D022 VNi3 (I4/mmm), +3.38% shear strain between [100] and [001]
functional: HSE06 hybrid DFT
theoretical band-gap energy: 0.00 eV

Zr2TiC (P-6m2)
functional: SevenNet-0 (machine-learned potential)
volume per atom: 17.6 Å^3/atom

kiddcreekite (Cu6SnWS8)
functional: r²SCAN+SOC
ΔE_f: -0.51 eV per atom

monoclinic Pd6AgAu3Sn2 (Cm)
functional: PBEsol+DMFT
theoretical band-gap energy: 0.00 eV

SrBi2S4 (R-3m)
functional: DFT-LDA
conduction-band effective mass: 0.25 m₀

tetragonal CaRu2Ge2 (I4/mmm)
functional: GGA-PBEsol
remark: without LO-TO splitting
highest phonon wavenumber at q = 0 (without LO–TO splitting): 286 cm^-1

Ca2ZnAsSb (Cmc21)
functional: GGA-PBEsol
ΔE_f: -0.89 eV per atom

trigonal K2H2IBr3 (P3m1)
functional: r2SCAN meta-GGA
conduction-band effective mass: 0.45 m₀